Simulation summary

crystal & symmetry & functional & result \\
\hline
Rb3EuF7 & Cm & r²SCAN & magnetization 0.25 T \\
Np$_2$AcK$_3$Se$_6$ & C2/m & r²SCAN+rVV10 & magnetization 0.25 T \\
GaZn$_2$La$_3$ & P4/mmm & r²SCAN & magnetization 0.029 T; electron spin polarisation at ε$_F$ 13 % \\
PuCa$_4$Te$_5$ & I4/mmm & r²SCAN+rVV10 & magnetization 0.22 T; electron spin polarisation at ε$_F$ 68 % \\
Zn$_2$Cr$_3$N & P4$_1$32 & r²SCAN & magnetization 0.48 T; electron spin polarisation at ε$_F$ 40 % \\
MgCa$_3$Ba$_6$ & P2$_1$/m & r²SCAN & magnetization 0.006 T; electron spin polarisation at ε$_F$ -10 % \\
Np$_2$PH$_2$Se & P$\bar{3}$m1 & r²SCAN & magnetization 0.81 T; electron spin polarisation at ε$_F$ 100 % \\
MoK$_2$F$_6$ & P$\bar{3}$m1 & r²SCAN+U & magnetization 0.17 T \\
IrNi$_2$Ba & R3m & r²SCAN & magnetization 0.10 T; electron spin polarisation at ε$_F$ -59 % \\
Fe2NiCu & P4mm & r²SCAN & magnetization 1.57 T; electron spin polarisation at ε$_F$ -57 % \\
EuRb$_2$Br$_4$ & Pbam & r²SCAN+rVV10 & magnetization 0.31 T \\
Fe2Pt8Ag & C2/m & r²SCAN & magnetization 0.65 T; electron spin polarisation at ε$_F$ -27 % \\
Ti3IrGa2 & P4/mmm & r²SCAN & magnetization 0.014 T; electron spin polarisation at ε$_F$ 3 % \\
WTl$_2$KF$_6$ & P2$_1$/c & r²SCAN+U & magnetization 0.19 T \\
Sc4Hf & Cmmm & r²SCAN & magnetization 0.027 T; electron spin polarisation at ε$_F$ 3 % \\
Ta$_3$NpLi$_4$N$_8$ & R$\bar{3}$m & r²SCAN & magnetization 0.13 T; electron spin polarisation at ε$_F$ 100 % \\
UMnSe$_4$ & P2/m & r²SCAN+rVV10 & magnetization 0.38 T; electron spin polarisation at ε$_F$ 100 % \\
Rb2CuCr4O14·2H2O & P-1 & r²SCAN+U & magnetization 0.031 T \\
SnFe$_8$Hf$_3$ & R3m & r²SCAN & magnetization 1.07 T; electron spin polarisation at ε$_F$ -8 % \\
NpNaPo$_2$ & R$\bar{3}$m & r²SCAN+rVV10 & magnetization 0.33 T \\
NpPtCoO$_6$ & P$\bar{3}$1c & r²SCAN+U & magnetization 0.44 T \\
Sc6CuIn2 & P-62m & r²SCAN & magnetization 0.23 T; electron spin polarisation at ε$_F$ 64 % \\
V$_5$MgO$_{12}$ & P1 & r²SCAN+U & magnetization 0.14 T \\
Pt$_2$FeMo & I4/mmm & r²SCAN & magnetization 0.40 T; electron spin polarisation at ε$_F$ -30 % \\
Ga$_5$Fe$_2$Hf$_4$ & P2/m & r²SCAN & magnetization 0.10 T; electron spin polarisation at ε$_F$ 2 % \\
IrSc$_3$O & R$\bar{3}$c & r²SCAN & magnetization 0.081 T; electron spin polarisation at ε$_F$ 1 % \\
C$_{12}$H$_{10}$Eu$_2$O$_{16}$ & P$\bar{1}$ & r²SCAN+rVV10 & magnetization 0.35 T \\
Al$_3$NiY$_{10}$ & P6$_3$/mmc & r²SCAN & magnetization 0.071 T; electron spin polarisation at ε$_F$ 10 % \\
PuAgSrCl$_6$ & P$\bar{3}$1c & r²SCAN+U & magnetization 0.22 T \\
CeU3O8 & Cmmm & r²SCAN+U & magnetization 0.43 T; electron spin polarisation at ε$_F$ 100 % \\
AgYbRaS$_3$ & C2/m & r²SCAN & magnetization 0.074 T; electron spin polarisation at ε$_F$ -70 % \\
BaPdCr2O8 & P-3 & r²SCAN & magnetization 0.13 T \\